Computed values

GeSi2O6 (C2/c) by HSE -> calculated minimum direct band gap 6.82 eV